{"compound": "amorphous HfO2 with 6.7 OH per nm²", "system": "reaction O-Hf(C5H5)(NMe2)2* + H2O → O-Hf(C5H5)(NMe2)(OH)* + HNMe2 (co-reactant's ligand exchange; following O-H* + HfCp(NMe2)3 → O-Hf(C5H5)(NMe2)2* + HNMe2; the grafted Hf is bonded to one O and one OH of the surface), 1.19 nm² cell", "method": "r2SCAN+rVV10", "remark": "one patch of a glass that a learned potential made", "length of the new Hf-O bond in the product [Å]": 2.09}